With r²SCAN, we obtain for Zn on Al's site next to interstitial H in α-Al2O3 [R-3c] (charge 0, C1 symmetry, atom: the defect's H, with 1 O as neighbours) an on-site force constant (stiffest axis, with all other atoms held) of 35.5 eV/Å², an on-site force constant (middle axis, with all other atoms held) of 5.95 eV/Å², an on-site force constant (softest axis, with all other atoms held) of 3.53 eV/Å² and a harmonic zero-point energy with H less that with D of 94 meV. Calculations on an ordered monolayer of the alcohol C4H10O (R-OH → RO* + H*, R = butyl, H* on a surface anion) on clean monoclinic HfO2(001) with optB88-vdW on rev-vdW-DF2 geometries (remark: not checked against measurements; a small difference, which magnifies errors) yield a reaction energy per added molecule (on going from 2.53 to 3.79 per nm², negative if favourable) of -2.4 eV. With RPBE, we obtain for cubic LiNi2Si [Fm-3m] a lattice constant a of 5.597 Å. Calculations on a C atom (bonded to 4 C) of intact adsorbed tBuCOOH on bare Mo(110) (coverage 0.89 per nm²) with r2SCAN+rVV10 yield a shortest bond length C-C of 1.53 Å, a longest bond length C-C of 1.54 Å and a height above the adsorbate-free surface's top heavy atom of 3.4 Å. With transition-state theory on optB88-vdW//r2SCAN+rVV10, we obtain for the reaction Mo(CO)6 → Mo(CO)5* + CO on native oxide of molybdenum, modeled as amorphous MoO3 with 4.1 OH per nm² (1.46 nm² cell, gas at 10 Pa) (remark: r2SCAN+rVV10 missed its lab check on sticking probabilities; from a constrained structure, not a true saddle; one patch of a glass that a learned potential made; with estimated vibrations) a Arrhenius activation energy of the reaction from the adsorbed state (250 °C) of 1.32 eV, a log10 of the rate constant of the reaction from the adsorbed state in s⁻¹ (250 °C) of 0.1 and a log10 of the reaction probability per collision (250 °C) of -9.6. Calculations on one triplet O2 molecule in vitreous SiO2 (at one cell's lowest site, centred 3.03 Å from the nearest atom of the undisturbed glass, closest contact O to O 3.00 Å) with PBE0-D3(BJ) on r2SCAN+rVV10 geometries (remark: not checked against measurements; a learned potential made the glass; the search can miss sites where the gas takes an electron or reacts) yield a solution energy (from the free gas, negative if bound) of -0.18 eV. Calculations on an In atom (bonded to 5 O; to 6 O without the defect; 2.40 Å from the defect) at an O vacancy holding one H (charge +1; as H on metal; the missing O was bonded to 3 In and 1 Ga; nearest metals Ga at 1.8 Å, In at 2.3 Å, In at 2.4 Å, Ga at 3.2 Å and In at 3.3 Å) in indium gallium oxide (amorphous, 1 In per 1 Ga) with LAK on r2SCAN geometries (remark: such values missed their lab check, which had only other elements; a learned potential made the glass) yield a quadrupole coupling C_Q of ¹¹⁵In of -131 MHz. With r2SCAN with HSE06 band edges, we obtain for B on the Zn site in ordered inverse spinel dizinc stannate [P4122] (on the 4a site with 6 O neighbours at a mean 2.13 Å, in the growth that favours it most, with chemical potentials relative to the elements of -2.44 eV for B and -0.48 eV for Zn) (remark: not checked against measurements) a formation energy with Fermi level at valence band top (charge +1) of -1.25 eV and a formation energy with Fermi level in mid gap of 0.38 eV. With transition-state theory on rev-vdW-DF2//r2SCAN+rVV10, we obtain for the reaction In(CH3)2* → InCH3* + CH3* (decomposition of an adsorbed fragment; the group's CH3 moves to a surface Si atom that is three or more bonds from its site, and its In atom bonds to a surface Si atom that is two bonds from its site) at the two atoms of one dimer (Si-In(CH3)2 and Si-CH3) on otherwise bare Si(001)-(2×1) (2.36 nm² cell) (remark: r2SCAN+rVV10 missed its lab check on barriers; the path was followed in a higher electronic state; the surface rearranged as it relaxed) a log10 of the rate constant of crossing the barrier in s⁻¹ (400 °C) of 10.9, a log10 of the rate constant of crossing the barrier in s⁻¹ (600 °C) of 11.4, a log10 of the rate constant of crossing the barrier in s⁻¹ (800 °C) of 11.6 and a log10 of the rate constant of crossing the barrier in s⁻¹ (1000 °C) of 11.8. With rev-vdW-DF2//r2SCAN+rVV10, we obtain for the reaction [C5H7O2]* + Mo(C6H6)2 → [C5H7O2]Mo(C6H6)* + C6H6 at a full inhibitor layer of acetylacetone (enol) (bound by Hacac + NH2* → C5H7O2* + NH3; 3.4 per nm²), less one molecule per cell, on a-Si3N4 with an areal density of 4.3 per nm² for NH2 and 4.3 per nm² for NH (1.16 nm² cell) (remark: not checked against measurements; a structure isn't fully relaxed; from a constrained structure, not a true saddle; its edge-sharing tetrahedra may be unusually reactive; one patch of a glass that a learned potential made; the slab has a lower form) a transition-state energy (relative to the separated reactants) of 0.64 eV. Calculations on an O atom (neighbours Ga at 1.89 Å (which has 4 O), Zn at 1.95 Å (4 O), In at 2.18 Å (5 O), Zn at 2.21 Å (4 O); 2.48 Å from the defect) at an O vacancy holding one H (charge +1; as H on metal; the missing O was bonded to 1 Ga and 2 Zn; nearest metals Zn at 2.1 Å, Ga at 2.2 Å, Zn at 2.5 Å, Zn at 3.3 Å and Ga at 3.8 Å) in InGaZnO4 (amorphous, low density, 5.53 g/cm³) with r²SCAN (remark: such values missed their lab check; a learned potential made the glass; includes a lasting rearrangement of the glass) yield a quadrupole coupling C_Q of ¹⁷O of 2.74 MHz and a field-gradient asymmetry η of 0.79. Calculations on Ge on Zr's site in ZrO2 [Pca21] with DD-RSH-CAM (remark: the carriers may be the host's own; a charge may not be stable; a further charge may be stable) yield a highest stable charge of 2 e. With HSE06 on r2SCAN+rVV10 geometries, we obtain for rock-salt MgO with 1 Be for Mg in 16 formula units ((111) film clamped to the lattice of NbN, space group Cm) (remark: not checked against measurements) a calculated band gap of 5.34 eV. With optB88-vdW//r2SCAN+rVV10, we obtain for the reaction Ru(EtCp)2 → C14H17Ru* + H* (by C-H scission, on the surface's metal atoms; Ru(EtCp)2 = bis(ethylcyclopentadienyl)ruthenium) at a full inhibitor layer of methanethiol (bound by MeSH → CH3S* + ½ H2; 6.2 per nm²), less one molecule per cell, on clean TiN(100) surface (1.78 nm² cell) (remark: not checked against measurements; a higher saddle may lie on the way) a transition-state energy (relative to the separated reactants) of 1.85 eV, an activation barrier (from the adsorbed state) of 2.69 eV and a shift of the transition-state energy by the inhibitor (inhibited less uninhibited surface, each at its best site) of 1.64 eV. With r²SCAN, we obtain for alpha-ThSi2-type lanthanum disilicide (r2SCAN structure) a product ρλ of resistivity and mean free path (constant mean free path, along a) of 13.9 ×10⁻¹⁶ Ω m², a product ρλ of resistivity and mean free path (constant mean free path, along c) of 15.3 ×10⁻¹⁶ Ω m² and a product ρλ of resistivity and mean free path (constant mean free path, from the conductivity's mean over directions) of 14.3 ×10⁻¹⁶ Ω m². With rev-vdW-DF2, we obtain for the reaction of adsorbed hfac with adsorbed CH3OH to give adsorbed Hhfac and adsorbed CH3O on Rh(111) (Hhfac: hexafluoroacetylacetone (enol), hfac: hexafluoroacetylacetonate) (remark: not checked against measurements) a reaction energy (each species adsorbed separately) of -0.13 eV. Calculations on a Hf atom (bonded to 4 Cl, and to 2 Ir of the surface) of intact adsorbed HfCl4 on bare Ir(111) (coverage 0.98 per nm²) with r2SCAN ΔSCF on r2SCAN+rVV10 geometries (remark: its lab check passed, but had no case like this; its calibration, in a metal, may not carry over; less sure for a transition metal in a compound) yield a core-level Hf 4f7/2 binding energy (from the Fermi level, calibrated to one measured line) of 15.69 eV. With LAK + Boltzmann transport with a constant mean free path, we obtain for Heusler ScNi2Sn (r2SCAN structure) (remark: the same calculation in r2SCAN missed its lab check) an ordinary weak-field Hall coefficient at 295 K (negative if electron-like) of 2.60 ×10⁻¹⁰ m³/C. With PBEsol on r2SCAN+rVV10 geometries, we obtain for perovskite SrTiO3 with 1 La for Sr and 1 Al for Ti in 4 formula units (lowest arrangement found, (001) film at +2% biaxial strain, space group P1, pseudocubic axes a ≤ b) (remark: this method missed its lab check; for one orientation of the dopants) an optical permittivity along a of 5.64, an optical permittivity along b of 5.64 and an optical permittivity along c of 5.72. Calculations on HfO2:In (Pca2₁, 18.8% cation-site substitution, 4.69% of O sites vacant for charge balance) (stress-free, one quasi-random Hf26In6O61 cell) with LDA (remark: not checked against measurements; the polar phase is strongly distorted) yield a Hill bulk modulus of 206 GPa and a Hill shear modulus of 84 GPa. With GGA-PBEsol, we obtain for orthorhombic Sc5Rh2In4 [Pbam] (r2SCAN structure, axes c < a < b) a product ρλ of resistivity and mean free path (constant mean free path, along a) of 30.5 ×10⁻¹⁶ Ω m², a product ρλ of resistivity and mean free path (constant mean free path, along b) of 34.9 ×10⁻¹⁶ Ω m², a product ρλ of resistivity and mean free path (constant mean free path, along c) of 14.4 ×10⁻¹⁶ Ω m² and a product ρλ of resistivity and mean free path (constant mean free path, from the conductivity's mean over directions) of 23.0 ×10⁻¹⁶ Ω m². With a collision-limit estimate on ωB97M-V//PBE0-D3(BJ), we obtain for the gas-phase reaction GeMe3(OSiMe3) → GeMe3 + OSiMe3 (remark: not checked against measurements) a log10 of an upper bound on the high-pressure rate constant in s⁻¹ (200 °C) of -31.6, a log10 of an upper bound on the high-pressure rate constant in s⁻¹ (300 °C) of -22.6 and a log10 of an upper bound on the high-pressure rate constant in s⁻¹ (400 °C) of -16.4. Calculations on gaseous ZnMe(CH2SiMe3) (name: methyl(trimethylsilylmethyl)zinc) with binary-encounter-Bethe (BEB) theory on Hartree-Fock orbitals with an ωB97M-V threshold (remark: not checked against measurements) yield a peak total electron-impact ionization cross section of 20.5 Å² and an electron energy at the peak of the ionization cross section of 72 eV. With HSE06-D3(BJ) on r2SCAN+rVV10 geometries, we obtain for an R-type (AbA BcB) heterobilayer of WSSe atop WSe2 (Se-W-S with Se at the interface) (sites lettered from the bottom, anions in capitals, strained to a common lattice) (remark: not checked against measurements) an electrostatic potential step (vacuum above minus below) of -771.2 mV. With r2SCAN+rVV10, we obtain for N-doped Pca2₁ HfO2 with N substituting on 3.12% of the anion sublattice and compensating O vacancies on 1.56% of O sites ((111) film at +2% biaxial strain, Hf32O61N2 cell) a mean Bader charge of Hf of 2.72 e, a mean Bader charge of O of -1.37 e and a mean Bader charge of N of -1.74 e. With r2SCAN-D4//ωB97X-D3(BJ), we obtain for the gas-phase dissociative electron attachment e⁻ + GaMePh → GaPh⁻ + CH3 (remark: not checked against measurements) a thermochemical threshold energy at 0 K of 0.98 eV. With r²SCAN, we obtain for an H atom (neighbours Zn at 1.65 Å (which has 3 O), Zn at 1.68 Å (3 O); nearest O at 2.71 and 2.74 Å) at an O vacancy holding two H (charge +1; as two H on metals; the missing O was bonded to 4 Zn; nearest metals Zn at 1.8 Å, Zn at 1.9 Å, Zn at 2.3 Å, Zn at 2.4 Å and Zn at 3.1 Å) in amorphous In-Zn oxide (In:Zn = 1:5) (remark: a learned potential made the glass; the structure isn't a minimum in HSE06; this form is never the stable one in HSE06) a net s spin on the atom (in its PAW sphere) of 0.001 electrons. With ωB97X-D3(BJ), we obtain for gaseous Pt(CO)4 (name: tetracarbonylplatinum) a zero-point energy of 0.840 eV. Calculations on the first intermediate in the aqueous cleavage of the Si-N bond of Si(OH)3-NH2 (a cluster model of silicon nitride) by water (helped by NH4⁺) (3 further explicit waters, etchant at 1 mol/L, associative path; at this point: adduct) with ωB97M-V/SMD//B3LYP-D4 yield a Si-N Wiberg bond order (bond to the leaving group) of 0.45, an intrinsic atomic orbital charge on the central Si of 1.87 e and an intrinsic atomic orbital charge on the leaving N of -0.77 e. Calculations on a Zn atom (bonded to 4 O; 3.88 Å from the defect) at an O vacancy (charge +2; the missing O was bonded to 3 In and 2 Zn; nearest metals Zn at 2.2 Å, In at 2.4 Å, In at 2.4 Å, Zn at 2.4 Å and In at 2.6 Å) in indium zinc oxide (amorphous, 1 In per 2 Zn) with HSE06 on r2SCAN geometries (remark: such values missed their lab check; a learned potential made the glass) yield a quadrupole coupling C_Q of ⁶⁷Zn of 23.2 MHz. Calculations on HF attack on a GeCl(OH)2-OGeH3 cluster representing GeO2 with Ge–O bond rupture in aqueous medium (3 further explicit waters, etchant at 1 mol/L, associative path) with PBE0-D3(BJ)/SMD//B3LYP-D4 (remark: this method missed its lab check) yield a Gibbs energy of the reactant complex relative to the separated reactants (25 °C) of 13.6 kJ/mol, a Gibbs energy of the first transition state relative to the separated reactants (Ge-F forms and 2 H transfers, 25 °C) of 33.2 kJ/mol, a Gibbs energy of the first intermediate relative to the separated reactants (adduct, 25 °C) of 13.9 kJ/mol, a Gibbs energy of the second transition state relative to the separated reactants (H transfer, 25 °C) of 15.9 kJ/mol, a Gibbs energy of the second intermediate relative to the separated reactants (adduct, 25 °C) of 15.8 kJ/mol and a Gibbs energy of the third transition state relative to the separated reactants (Ge-O breaks, 25 °C) of 37.3 kJ/mol. With ωB97M-V/SMD//B3LYP-D4, we obtain for Si–O bond cleavage in Si(OH)3-OHf(OH)3 (hafnium silicate cluster model) by HF in aqueous solution (3 further explicit waters, etchant at 1 mol/L, associative path) (remark: this method missed its lab check; includes the metal's uptake of water; the metal may hold too few waters; forms with a further bridge, which can be much lower, were left out) a Gibbs energy of the reactant complex relative to the separated reactants (25 °C) of -62.3 kJ/mol, a Gibbs energy of the first transition state relative to the separated reactants (Si-F forms, 25 °C) of -21.0 kJ/mol, a Gibbs energy of the first intermediate relative to the separated reactants (adduct, 25 °C) of -28.9 kJ/mol, a Gibbs energy of the second transition state relative to the separated reactants (2 H transfers, 25 °C) of 1.3 kJ/mol, a Gibbs energy of the second intermediate relative to the separated reactants (adduct, 25 °C) of -44.8 kJ/mol and a Gibbs energy of the third transition state relative to the separated reactants (Si-O breaks, 25 °C) of -15.9 kJ/mol.